First-principles data

Formula; Symmetry; Theory; Result
potassium-intercalated graphite (KC8); -; r²SCAN; partial DOS of C 2p states at EF per eV and C atom 0.19
La2Mg6Zn3; P-62m; r²SCAN; "partial DOS of La 5d states at EF per eV and La atom 1.42; partial DOS of La 4f states at EF per eV and La atom 0.11; partial DOS of Zn 3d states at EF per eV and Zn atom 0.008"
LaY5P6; C2/m; r²SCAN; "partial DOS of La 5d states at EF per eV and La atom 0.073; partial DOS of La 4f states at EF per eV and La atom 0.019; partial DOS of Y 4d states at EF per eV and Y atom 0.060; partial DOS of P 3p states at EF per eV and P atom 0.065"
La2Mn2Co15; R-3m; r²SCAN; "partial DOS of La 5d states at EF per eV and La atom 0.38; partial DOS of La 4f states at EF per eV and La atom 0.060; partial DOS of Mn 3d states at EF per eV and Mn atom 0.25; partial DOS of Co 3d states at EF per eV and Co atom 0.54"
La4GeSbS2; P2/m; r2SCAN+rVV10; "partial DOS of La 5d states at EF per eV and La atom 0.42; partial DOS of La 4f states at EF per eV and La atom 0.067; partial DOS of Ge 4s states at EF per eV and Ge atom 0.001; partial DOS of Ge 4p states at EF per eV and Ge atom 0.15; partial DOS of Sb 5s states at EF per eV and Sb atom 0.001; partial DOS of Sb 5p states at EF per eV and Sb atom 0.087"
NbRuIrPt; Pmmm; r²SCAN; "partial DOS of Nb 4d states at EF per eV and Nb atom 0.19; partial DOS of Ru 4d states at EF per eV and Ru atom 0.58; partial DOS of Ir 5d states at EF per eV and Ir atom 0.41; partial DOS of Pt 5d states at EF per eV and Pt atom 0.20"
SrFeIrAs2; I-4m2; r²SCAN; "partial DOS of Sr 4d states at EF per eV and Sr atom 0.32; partial DOS of Fe 3d states at EF per eV and Fe atom 1.11; partial DOS of Ir 5d states at EF per eV and Ir atom 0.83; partial DOS of As 4s states at EF per eV and As atom 0.023; partial DOS of As 4p states at EF per eV and As atom 0.30"
Pd14AgSe; Amm2; r²SCAN; "partial DOS of Pd 4d states at EF per eV and Pd atom 1.20; partial DOS of Ag 4d states at EF per eV and Ag atom 0.094; partial DOS of Se 4p states at EF per eV and Se atom 0.60"